DFT results

When (SiO2)0.936(B2O3)0.064 glass is calculated with DFT-r2SCAN (remark: a learned potential made the glass), the low-frequency dielectric constant is 3.53.
We ran DFT-r2SCAN on Si0.66Al0.17Y0.17O0.822N0.672 glass (remark: a learned potential made the glass) and found that its low-frequency dielectric constant is 10.2.
We ran DFT-r2SCAN on (ZrO2)0.36(SiO2)0.315(La2O3)0.124(HfO2)0.202 glass (remark: a learned potential made the glass) and found that its low-frequency dielectric constant is 15.9.
When Si36Se21S43 glass is calculated with DFT-r2SCAN (remark: a learned potential made the glass), the low-frequency dielectric constant is 5.64.
We ran DFT-r2SCAN on amorphous Al56Ti29Sc15 oxide (remark: a learned potential made the glass) and found that its low-frequency dielectric constant is 14.8.
When Si0.83Al0.09B0.08O0.958N0.638 glass is calculated with DFT-r2SCAN (remark: a learned potential made the glass), the low-frequency dielectric constant is 5.74.
We ran DFT-r2SCAN on amorphous Ta52Nb41Ge7 oxide (remark: a learned potential made the glass) and found that its low-frequency dielectric constant is 19.1.
We ran DFT-r2SCAN on As38Se62 glass (remark: a learned potential made the glass) and found that its low-frequency dielectric constant is 11.3.
When B₁₇.₈Zn₁₅.₈P₆.₉O₅₉.₆ glass is calculated with DFT-r2SCAN (remark: a learned potential made the glass), the low-frequency dielectric constant is 7.26.
We ran DFT-r2SCAN on (Al2O3)0.361(HfO2)0.395(SiO2)0.245 glass (remark: a learned potential made the glass) and found that its low-frequency dielectric constant is 10.8.
We ran DFT-r2SCAN on B49N21H30 glass (at.%, ρ = 2.272 g/cm³) (remark: a learned potential made the glass) and found that its low-frequency dielectric constant is 9.07.
When (Nb2O5)0.19(ZrO2)0.083(TeO2)0.726 glass is calculated with DFT-r2SCAN (remark: a learned potential made the glass), the low-frequency dielectric constant is 23.4.
When Ge40Sb12Se48 glass is calculated with DFT-r2SCAN (remark: a learned potential made the glass), the low-frequency dielectric constant is 20.3.
When (SnO2)0.832(ZnO)0.116(Al2O3)0.053 glass is calculated with DFT-r2SCAN (remark: a learned potential made the glass), the low-frequency dielectric constant is 13.4.
When amorphous Ta52Si27Al11Zr10 oxide is calculated with DFT-r2SCAN (remark: a learned potential made the glass), the low-frequency dielectric constant is 11.7.
When Sn₁₆.₂Ga₁₁In₉.₆O₆₃.₂ glass is calculated with DFT-r2SCAN (remark: a learned potential made the glass), the low-frequency dielectric constant is 14.6.
We ran DFT-r2SCAN on Si78H22 glass (at.%, ρ = 2.163 g/cm³) (remark: a learned potential made the glass) and found that its low-frequency dielectric constant is 15.1.
We ran DFT-r2SCAN on Si90H10 glass (ρ = 2.199 g/cm³) (remark: a learned potential made the glass) and found that its low-frequency dielectric constant is 14.7.
When amorphous Si72Y28 oxynitride with 48% N is calculated with DFT-r2SCAN (remark: a learned potential made the glass), the low-frequency dielectric constant is 10.5.
When Hf0.5La0.39Al0.11O1.43N0.214 glass is calculated with DFT-r2SCAN (remark: a learned potential made the glass), the low-frequency dielectric constant is 22.3.
We ran DFT-r2SCAN on Si42C58 glass (at.%, ρ = 2.608 g/cm³) (remark: a learned potential made the glass) and found that its low-frequency dielectric constant is 11.7.
When Ge5Se19S76 glass is calculated with DFT-r2SCAN (remark: a learned potential made the glass), the low-frequency dielectric constant is 5.14.
When Si95N5 glass (at.%, ρ = 2.368 g/cm³) is calculated with DFT-r2SCAN (remark: a learned potential made the glass), the low-frequency dielectric constant is 15.9.
We ran DFT-r2SCAN on Al0.83Hf0.17O0.744N0.561 glass (remark: a learned potential made the glass) and found that its low-frequency dielectric constant is 11.4.